First-principles data

[PBEsol ΔSCF on r2SCAN+rVV10 geometries] bare amorphous InGaZnO4, surface Zn atom (bonded to 3 O, and to Cl of the adsorbate; 1.7 Å below the adsorbate-free surface's top heavy atom) beside reacted BCl3 (split into BCl2 (on O and Zn) and Cl (on Ga)), coverage 0.86 per nm² (remark: its lab check passed, but had no case like this; one small patch, and a learned potential made the glass; its calibration, in a metal, may not carry over; other products may be lower): core-level Zn 2p3/2 binding energy (from the vacuum level of the adsorbate-free surface, calibrated to one measured line) = 1027.51 eV
[HSE06 ΔSCF on r2SCAN+rVV10 geometries] hydroxylated wurtzite ZnO(10-10), with 3.0 terminal OH, 3.0 bridging OH and 3.0 H2O per nm², surface Zn atom (bonded to 4 O; 1.6 Å below the surface's top heavy atom; one of 8 alike) (remark: its calibration, in a metal, may not carry over): core-level Zn 2p3/2 binding energy (from the vacuum level, calibrated to one measured line) = 1026.19 eV